Calculated properties

When the nitrogen-on-oxygen substitutional defect in amorphous indium-gallium-zinc oxide (In:Ga:Zn molar ratio of 1:4:1) (O site originally coordinated by three Ga at 1.83, 1.92 and 2.15 Å, Fermi level at the CBM, relative to ½N₂ and ½O₂) is calculated with HSE (remark: a learned potential made the glass; not checked against measurements, and a related check on crystals missed; a single hole may be bound too weakly; one site in one model), the formation energy (charge 0) is 4.66 eV.
We ran rev-vdW-DF2 on CHCHCHC/Ni(111) (remark: this method missed its lab check) and found that its formation energy (against CH4(g) and H2(g)) is 4.31 eV.
We ran HISS on an H interstitial near the Al₂O₃/Al₀.₂₅Ga₀.₇₅N(0001) interface (3.8 Å into the amorphous Al2O3 from interface 1, the Ga face, (0001), of Al0.25Ga0.75N against Al2O3, bonded to 1 O at charge +1, bonded to 2 Al at charge -1, Fermi level at the VBM of Al0.25Ga0.75N, against H2 molecules) (remark: one site in one model; its depth differs with its charge; not checked against measurements) and found that its formation energy (charge +1) is -2.84 eV.
When SiCH3 adsorbed on Si-terminated PtSi(011) (axes b < a < c) is calculated with optB88-vdW//rev-vdW-DF2 (remark: the same calculation in rev-vdW-DF2 missed its lab check), the formation energy (against CH4(g), SiH4(g) and H2(g)) is -0.13 eV.
When HfCp2 adsorbed on Si-terminated HfSi(210) (axes b < c < a) is calculated with r2SCAN+rVV10//rev-vdW-DF2 (remark: the same calculation in rev-vdW-DF2 missed its lab check), the formation energy (against Hf(s), CH4(g) and H2(g)) is 10.31 eV.
We ran RPBE//rev-vdW-DF2 on CH₂C(O)CHCC(C)CC/Ru(101̄1) (remark: the same calculation in rev-vdW-DF2 missed its lab check) and found that its formation energy (against CH4(g), H2O(g) and H2(g)) is 11.87 eV.
When adsorbed SiClF₂ on Ni–Si-terminated NiSi(010) (lattice constants ordered b < a < c) is calculated with optB88-vdW//rev-vdW-DF2 (remark: the same calculation in rev-vdW-DF2 missed its lab check), the formation energy (against HF(g), SiH4(g), HCl(g) and H2(g)) is -4.34 eV.
We ran HISS on H_i near the a-Al₂O₃/a-InGaZnO₄ interface (site in a-InGaZnO₄ at 0.4 Å from interface no. 2, bound to 1 O in the +1 state and to 1 In in the -1 state, Fermi energy at the a-InGaZnO₄ valence band edge, vs. H₂ molecules) (remark: one site in one model; not checked against measurements) and found that its formation energy (charge +1) is -4.03 eV.
We ran HISS on O at an interstitial site in low-density amorphous InGaZnO₄, ρ = 5.53 g cm⁻³ (Fermi energy at the conduction band edge, ½O₂ reference, site relaxing to an O–O peroxide dimer in the 0 charge state, with Ga at 1.87 Å and Zn at 1.95 Å on one end, two Zn at 1.96 and 2.19 Å on the other) (remark: a learned potential made the glass; not checked against measurements, and a related check on crystals missed; one site in one model) and found that its formation energy (charge -2) is -1.72 eV.
We ran r2SCAN+rVV10//rev-vdW-DF2 on CH2CH(CH)O adsorbed on Ir(211) (remark: the same calculation in rev-vdW-DF2 missed its lab check) and found that its formation energy (against CH4(g), H2O(g) and H2(g)) is 2.43 eV.
When cyclo[C(CH2)CCCHCH] adsorbed on Sc/Si-terminated ScSi(010) (axes c < a < b) is calculated with optB88-vdW//rev-vdW-DF2 (remark: the same calculation in rev-vdW-DF2 missed its lab check), the formation energy (against CH4(g) and H2(g)) is 6.08 eV.
When cyclo[CCHCHCHCH] adsorbed on Rh(111) precovered with 3.0 I per nm² (lateral cell area: 1.01 nm²) is calculated with optB88-vdW//rev-vdW-DF2 (remark: the same calculation in rev-vdW-DF2 missed its lab check on clean surfaces), the formation energy (against CH4(g) and H2(g)) is 5.00 eV and the change in adsorption energy from the clean surface (positive if weaker) is 0.10 eV.